{"compound": "first intermediate in the aqueous cleavage of the Si-Si bond of SiF3-Si(SiH3)(GeH3)2 (a cluster model of SiGe) by OH⁻", "system": "3 further explicit waters, etchant at 1 mol/L, associative path; at this point: adduct", "method": "ωB97M-V/SMD//B3LYP-D4", "Si-Si Wiberg bond order (bond to the leaving group)": 0.83, "intrinsic atomic orbital charge on the central Si [e]": 1.70, "intrinsic atomic orbital charge on the leaving Si [e]": -0.20, "Si-O Wiberg bond order (new bond)": 0.70}
{"compound": "the intermediate in the aqueous oxidation of the Si-Si bond of SiH3-SiH3 (a cluster model of silicon) by HO2⁻", "system": "1 further explicit water, etchant at 1 mol/L, multistep oxidation; at this point: with the bond whole", "method": "ωB97M-V/SMD//B3LYP-D4", "Si-Si Wiberg bond order (bond to the leaving group)": 0.97, "intrinsic atomic orbital charge on the central Si [e]": 0.32, "intrinsic atomic orbital charge on the leaving Si [e]": 0.53}